DFT results

Crystal & Symmetry & Functional & Energy of mixing from GeSe and SnSe in the I4/m structure [meV/atom] \\
\hline
ordered Sn$_{0.5}$Ge$_{0.5}$Se & Cm & LDA & 5.917 \\